Computed values

At the r²SCAN level, CdTi2 in #139 (on the lattice of Ti2Zn) shows an electronic density of states near the Fermi level (within about 0.2 eV) of 0.801 states/eV per atom and a ⟨vF⟩ of 3.049 10⁵ m/s. At the BEEF-vdW level, ZnHf2C in #194 shows an electronic density of states near the Fermi level (within about 0.2 eV) of 0.596 states/eV per atom. According to GGA-PBEsol, Ni2Mo in #63 (on the lattice of MoRh2) has an electronic density of states near the Fermi level (within about 0.2 eV) of 0.975 states/eV per atom. According to optB88-vdW, ZnV2N in #166 has an electronic density of states near the Fermi level (within about 0.2 eV) of 0.655 states/eV per atom and a ⟨vF⟩ of 2.902 10⁵ m/s. At the MVS level, BaCrF6 in R-3m (+1% biaxial strain in the (0001) plane) shows an electronic density of states near the Fermi level (within about 0.2 eV) of 0.851 states/eV per atom, a spin polarization P close to the Fermi level of 100 % and a largest local magnetic moment (spin contribution) of 2.058 Bohr magnetons. At the v2-sregTM level, PbZnAs2 in #160 shows an electronic density of states near the Fermi level (within about 0.2 eV) of 0.121 states/eV per atom. At the mBEEF level, Cu4Sn in I4/m (-0.8% biaxial strain in the (001) plane) shows an electronic density of states near the Fermi level (within about 0.2 eV) of 0.243 states/eV per atom, a strain energy Es of 1.497 meV per atom and an average in-plane normal stress (+ tensile, − compressive) of -0.816 GPa. According to GGA-PBEsol, Ti4CoAg in P4/mmm has an electronic density of states near the Fermi level (within about 0.2 eV) of 0.656 states/eV per atom, a spin polarization P close to the Fermi level of -0.45 %, a VRH shear modulus G of 62.81 GPa, a Hill-averaged Young's modulus of 163.9 GPa, a C11 of 239.1 GPa and a C12 of 76.52 GPa. At the WC level, ZnNi2Sc3 in #123 (+1.2% biaxial strain in the (100) plane) shows an electronic density of states near the Fermi level (within about 0.2 eV) of 0.691 states/eV per atom. At the vdW-DF3-opt1 level, InAgAu4 in #12 (+1.6% uniaxial strain along [001]) shows an electronic density of states near the Fermi level (within about 0.2 eV) of 0.325 states/eV per atom. At the OFR2 level, CaAlLaGa in F-43m shows an electronic density of states near the Fermi level (within about 0.2 eV) of 0.706 states/eV per atom and a ⟨vF⟩ of 4.686 10⁵ m/s. At the DFT-LDA level, GeSi3 in #148 (+0.5% biaxial strain in the (0001) plane) shows an electronic density of states near the Fermi level (within about 0.2 eV) of 0.121 states/eV per atom.